Computed values

Calculations on wurtzite Al0.67Sc0.33N with substitutional Ti (8.33% of cations) and substitutional C (8.33% of anions) (no applied stress, one SQS realization with cell contents Al28Sc16Ti4C4N44, uniformly poled (one domain)) with HSE06 (remark: not checked against measurements) yield a stiffness matrix element C11 of 306 GPa, a stiffness matrix element C12 of 156 GPa, a stiffness matrix element C13 of 136 GPa, a stiffness matrix element C33 of 184 GPa and a stiffness matrix element C44 of 110 GPa.
Calculations on vacancy-compensated La-doped Pca2₁ HfO2, La on 18.8% of cation sites and vacancies on 4.69% of O sites (zero stress, single Hf26La6O61 SQS, single domain, axis 1 ∥ long axis, axis 3 ∥ P (fluorite reference)) with r2SCAN (remark: not checked against measurements; the polar phase is strongly distorted) yield a stiffness matrix element C11 of 300 GPa, a stiffness matrix element C22 of 336 GPa, a stiffness matrix element C33 of 335 GPa, a stiffness matrix element C23 of 124 GPa, a stiffness matrix element C13 of 104 GPa and a stiffness matrix element C12 of 113 GPa.
With r2SCAN, we obtain for vacancy-compensated Al-doped Pca2₁ HfO2, Al on 6.25% of cation sites and vacancies on 1.56% of O sites ((111)-oriented film, ε = -2% (biaxial), one Hf30Al2O63 special quasirandom structure, monodomain, x1 along the long cell axis, x3 along P referenced to fluorite) (remark: not checked against measurements; the polar phase is strongly distorted) a stiffness matrix element C11 of 333 GPa, a stiffness matrix element C22 of 420 GPa, a stiffness matrix element C33 of 428 GPa, a stiffness matrix element C23 of 144 GPa, a stiffness matrix element C13 of 116 GPa and a stiffness matrix element C12 of 137 GPa.
Calculations on Ca-Hf co-doped wurtzite GaN with 25% Ca and 25% Hf on the cation sites (no applied stress, one SQS realization with cell contents Ga24Ca12Hf12N48, uniformly poled (one domain)) with PBEsol (remark: not checked against measurements) yield a stiffness matrix element C11 of 207 GPa, a stiffness matrix element C12 of 120 GPa, a stiffness matrix element C13 of 107 GPa, a stiffness matrix element C33 of 153 GPa and a stiffness matrix element C44 of 60 GPa.
With PBEsol, we obtain for Zn-Ti co-doped wurtzite GaN with 16.7% Zn and 16.7% Ti on the cation sites ((0001) thin film under 0% biaxial strain, one quasirandom Ga32Zn8Ti8N48 supercell, monodomain state) (remark: not checked against measurements) a stiffness matrix element C11 of 298 GPa, a stiffness matrix element C12 of 132 GPa, a stiffness matrix element C13 of 110 GPa, a stiffness matrix element C33 of 304 GPa and a stiffness matrix element C44 of 74 GPa.
With PBEsol, we obtain for wurtzite GaN with Sr on 16.7% of the cation sites and Ge on 16.7% of the cation sites (stress-free, one quasi-random Ga32Sr8Ge8N48 cell, single domain) (remark: not checked against measurements; linear only in small strains) a stiffness matrix element C11 of 237 GPa, a stiffness matrix element C12 of 105 GPa, a stiffness matrix element C13 of 79 GPa, a stiffness matrix element C33 of 225 GPa and a stiffness matrix element C44 of 63 GPa.
Calculations on Zn-Hf co-doped wurtzite GaN with 4.17% Zn and 4.17% Hf on the cation sites (no applied stress, one SQS realization with cell contents Ga44Zn2Hf2N48, uniformly poled (one domain)) with r2SCAN+rVV10 (remark: not checked against measurements) yield a stiffness matrix element C11 of 346 GPa, a stiffness matrix element C12 of 137 GPa, a stiffness matrix element C13 of 105 GPa, a stiffness matrix element C33 of 373 GPa and a stiffness matrix element C44 of 91 GPa.
With LDA, we obtain for wurtzite-type Al0.67Sc0.33N with yttrium substituted on 16.7% of the cation sites ((0001) thin film under 0% biaxial strain, one quasirandom Al24Sc16Y8N48 supercell, monodomain state) (remark: not checked against measurements) a stiffness matrix element C11 of 259 GPa, a stiffness matrix element C12 of 161 GPa, a stiffness matrix element C13 of 137 GPa, a stiffness matrix element C33 of 151 GPa and a stiffness matrix element C44 of 99 GPa.
Calculations on polar orthorhombic (Pca21) HfO2 with Y on 12.5% of the cation sites, Si on 6.25% of the cation sites and compensating vacancies on 3.12% of the O sites (stress-free, one quasi-random Hf26Y4Si2O62 cell, single domain, axis 1 the long one and 3 along the polarization as counted from fluorite) with HSE06 (remark: not checked against measurements; the polar phase is strongly distorted) yield a stiffness matrix element C11 of 196 GPa, a stiffness matrix element C22 of 341 GPa, a stiffness matrix element C33 of 324 GPa, a stiffness matrix element C23 of 99 GPa, a stiffness matrix element C13 of 54 GPa and a stiffness matrix element C12 of 76 GPa.
With LDA, we obtain for HfO2 in the polar orthorhombic Pca2_1 structure with Gd replacing 12.5% and Ge replacing 6.25% of the cations, charge-balanced by vacancies on 3.12% of the O sites (zero stress, single Hf26Gd4Ge2O62 SQS, single domain, axis 1 ∥ long axis, axis 3 ∥ P (fluorite reference)) (remark: not checked against measurements) a stiffness matrix element C11 of 341 GPa, a stiffness matrix element C22 of 342 GPa, a stiffness matrix element C33 of 352 GPa, a stiffness matrix element C23 of 108 GPa, a stiffness matrix element C13 of 116 GPa and a stiffness matrix element C12 of 141 GPa.
With PBEsol, we obtain for wurtzite-type GaN with lanthanum substituted on 33.3% of the cation sites ((0001) thin film under -2% biaxial strain, one quasirandom Ga32La16N48 supercell, monodomain state) (remark: not checked against measurements) a stiffness matrix element C11 of 182 GPa, a stiffness matrix element C12 of 105 GPa, a stiffness matrix element C13 of 94 GPa, a stiffness matrix element C33 of 219 GPa and a stiffness matrix element C44 of 33 GPa.
Calculations on wurtzite GaN with Mg on 4.17% of the cation sites and Zr on 4.17% of the cation sites (stress-free, one quasi-random Ga44Mg2Zr2N48 cell, single domain) with PBEsol (remark: not checked against measurements) yield a stiffness matrix element C11 of 321 GPa, a stiffness matrix element C12 of 128 GPa, a stiffness matrix element C13 of 99 GPa, a stiffness matrix element C33 of 342 GPa and a stiffness matrix element C44 of 85 GPa.
Calculations on Ca-Ta co-doped wurtzite GaN with 33.3% Ca and 16.7% Ta on the cation sites (no applied stress, one SQS realization with cell contents Ga24Ca16Ta8N48, uniformly poled (one domain)) with r2SCAN (remark: not checked against measurements) yield a stiffness matrix element C11 of 153 GPa, a stiffness matrix element C12 of 79 GPa, a stiffness matrix element C13 of 68 GPa, a stiffness matrix element C33 of 102 GPa and a stiffness matrix element C44 of 45 GPa.
With r2SCAN, we obtain for Pca2₁ HfO2 with 6.25% Ti on the cation sites ((001)-oriented film, ε = 0% (biaxial), one Hf30Ti2O64 special quasirandom structure, monodomain, x1 along the long cell axis, x3 along P referenced to fluorite) (remark: not checked against measurements) a stiffness matrix element C11 of 326 GPa, a stiffness matrix element C22 of 400 GPa, a stiffness matrix element C33 of 397 GPa, a stiffness matrix element C23 of 120 GPa, a stiffness matrix element C13 of 82 GPa and a stiffness matrix element C12 of 116 GPa.
Calculations on In-doped wurtzite ZnO with In on 4.17% of cation sites and charge-compensating vacancies on 2.08% of cation sites (no applied stress, one SQS realization with cell contents Zn45In2O48, uniformly poled (one domain)) with LDA (remark: not checked against measurements; the gap is narrow, which makes responses unsure) yield a stiffness matrix element C11 of 200 GPa, a stiffness matrix element C12 of 124 GPa, a stiffness matrix element C13 of 104 GPa, a stiffness matrix element C33 of 175 GPa and a stiffness matrix element C44 of 36 GPa.
Calculations on polar orthorhombic ZrO2 (space group Pca2_1) with 6.25% of the cations replaced by In and 6.25% by Nb (zero stress, single Zr28In2Nb2O64 SQS, single domain, axis 1 ∥ long axis, axis 3 ∥ P (fluorite reference)) with HSE06 (remark: not checked against measurements) yield a stiffness matrix element C11 of 309 GPa, a stiffness matrix element C22 of 390 GPa, a stiffness matrix element C33 of 384 GPa, a stiffness matrix element C23 of 127 GPa, a stiffness matrix element C13 of 85 GPa and a stiffness matrix element C12 of 119 GPa.
Calculations on vacancy-compensated Sr-doped Pca2₁ ZrO2, Sr on 6.25% of cation sites and vacancies on 3.12% of O sites (zero stress, single Zr30Sr2O62 SQS, single domain, axis 1 ∥ long axis, axis 3 ∥ P (fluorite reference)) with r2SCAN+rVV10 (remark: not checked against measurements) yield a stiffness matrix element C11 of 339 GPa, a stiffness matrix element C22 of 334 GPa, a stiffness matrix element C33 of 340 GPa, a stiffness matrix element C23 of 111 GPa, a stiffness matrix element C13 of 107 GPa and a stiffness matrix element C12 of 133 GPa.
With HSE06, we obtain for vacancy-compensated Sc-doped Pca2₁ Hf0.75Zr0.25O2, Sc on 6.25% of cation sites and vacancies on 1.56% of O sites (zero stress, single Hf23Zr7Sc2O63 SQS, single domain, axis 1 ∥ long axis, axis 3 ∥ P (fluorite reference)) (remark: not checked against measurements) a stiffness matrix element C11 of 364 GPa, a stiffness matrix element C22 of 406 GPa, a stiffness matrix element C33 of 408 GPa, a stiffness matrix element C23 of 131 GPa, a stiffness matrix element C13 of 106 GPa and a stiffness matrix element C12 of 140 GPa.
With r2SCAN+rVV10, we obtain for HfO2 in the polar orthorhombic Pca2_1 structure with Al replacing 3.12% and Gd replacing 3.12% of the cations, charge-balanced by vacancies on 1.56% of the O sites (zero stress, single Hf30AlGdO63 SQS, single domain, axis 1 ∥ long axis, axis 3 ∥ P (fluorite reference)) (remark: not checked against measurements) a stiffness matrix element C11 of 358 GPa, a stiffness matrix element C22 of 398 GPa, a stiffness matrix element C33 of 395 GPa, a stiffness matrix element C23 of 131 GPa, a stiffness matrix element C13 of 107 GPa and a stiffness matrix element C12 of 141 GPa.
Calculations on Mg-Zr co-doped wurtzite AlN with 8.33% Mg and 8.33% Zr on the cation sites ((0001) thin film under -1% biaxial strain, one quasirandom Al40Mg4Zr4N48 supercell, monodomain state) with r2SCAN+rVV10 (remark: not checked against measurements) yield a stiffness matrix element C11 of 368 GPa, a stiffness matrix element C12 of 154 GPa, a stiffness matrix element C13 of 118 GPa, a stiffness matrix element C33 of 331 GPa and a stiffness matrix element C44 of 102 GPa.
Calculations on wurtzite-type AlN with lutetium substituted on 16.7% of the cation sites ((0001) thin film under 0% biaxial strain, one quasirandom Al40Lu8N48 supercell, monodomain state) with r2SCAN (remark: not checked against measurements) yield a stiffness matrix element C11 of 334 GPa, a stiffness matrix element C12 of 139 GPa, a stiffness matrix element C13 of 120 GPa, a stiffness matrix element C33 of 291 GPa and a stiffness matrix element C44 of 104 GPa.
Calculations on orthorhombic Pca2₁ ZrO2 with Ge on 6.25% of cation sites, the dopants ordered in consecutive neighbouring cation planes perpendicular to the polar phase's b axis (fully relaxed (zero stress), Zr30Ge2O64 supercell, single ferroelectric domain, Voigt axes 1 ∥ long lattice vector and 3 ∥ P counted from fluorite) with PBEsol (remark: not checked against measurements) yield a stiffness matrix element C11 of 315 GPa, a stiffness matrix element C22 of 371 GPa, a stiffness matrix element C33 of 372 GPa, a stiffness matrix element C23 of 129 GPa, a stiffness matrix element C13 of 105 GPa and a stiffness matrix element C12 of 132 GPa.
With r2SCAN, we obtain for polar orthorhombic (Pca21) HfO2 with N on 3.12% of the anion sites and compensating vacancies on 1.56% of the O sites ((111) film at +2% biaxial strain, Hf32O61N2 cell, single domain, axis 1 the long one and 3 along the polarization as counted from fluorite) (remark: not checked against measurements) a stiffness matrix element C11 of 288 GPa, a stiffness matrix element C22 of 384 GPa, a stiffness matrix element C33 of 392 GPa, a stiffness matrix element C23 of 115 GPa, a stiffness matrix element C13 of 71 GPa and a stiffness matrix element C12 of 99 GPa.
Calculations on wurtzite AlN with Ti on 2.08% of the cation sites and C on 2.08% of the anion sites (stress-free, one quasi-random Al47TiCN47 cell, single domain) with LDA (remark: not checked against measurements) yield a stiffness matrix element C11 of 391 GPa, a stiffness matrix element C12 of 145 GPa, a stiffness matrix element C13 of 114 GPa, a stiffness matrix element C33 of 359 GPa and a stiffness matrix element C44 of 114 GPa.